DFT results

## orthorhombic FeNiRuTa (Pmmm)
r²SCAN results
shortest Fe–Ni bond length: 2.62 Å
shortest Ta–Ru bond length: 2.62 Å